Calculated properties

cinnabar-type HgSe (P3_221), (0001) plane strained biaxially by -1%; PBE0@PBE; calculated band gap 1.59 eV [expt.: unstrained HgSe (F-43m): band gap 0.0 eV (zero-gap material)]
trigonal ordered MgS0.5Se0.5 (P3m1); PET-MAD-S 1.6 (machine-learned potential); lowest optical phonon at the zone centre (negative if imaginary) 75.71 cm⁻¹